trigonal Ba2SrSi6N2O12 (P3) by MACE-MPA-0+D3(BJ) (machine-learned potential) => modulus of rigidity (Hill average) 42.71 GPa, VRH-averaged elastic modulus E 108.0 GPa, maximum phonon frequency at Γ (simulation cell) 1019 cm⁻¹, enthalpy of mixing ΔH_mix from the P-3 end members Ba3Si6N2O12 and Sr3Si6N2O12 2.104 meV per atom, Poisson's ratio from the Hill-averaged bulk and shear moduli 0.265, polycrystalline longitudinal sound velocity 5.783 km/s
trigonal Mo2S2SeTe (P3m1), neutral S vacancy (site 1 of 2), 24-atom cell by rev-vdW-DF2 => average outward displacement of the defect's nearest neighbors -0.015 Å, maximum host-atom displacement Δr_max 0.072 Å
NiPt (P-6m2), (11-20) surface, 8.2 Å film by DFT-PBE => magnetic moment 0.61 μB/atom
rhombohedral In4GaPAs4(11-20) slab (R3m), 6.3 Å film by SevenNet-l3i5 (machine-learned potential) => surface energy σ 0.47 J m-2
tetragonal LaC2, substitutional N impurity at the C site, 1 in 16 by DFT-PBEsol => substitution energy -1.74 eV
TaAl3, (100) film, about 8 Å thick, with Ga for the outermost Al by DFT-PBE => nearest-neighbor distance averaged over all atoms 2.724 Å, out-of-plane distance between the outermost atoms 6.059 Å, nearest-neighbour distance from a substitution site to the rest of the slab 2.731 Å
KLaO2 (R-3m), neutral La vacancy, 28-atom cell by DFT-PBEsol => average outward displacement of the defect's nearest neighbors 0.416 Å, maximum host-atom displacement Δr_max 0.421 Å
monoclinic WMo2Re2S10 (tungsten molybdenum rhenium sulfide) (Cm) by DFT-PBE => N(E) within ~0.4 eV of E_F 0.208 states/eV per atom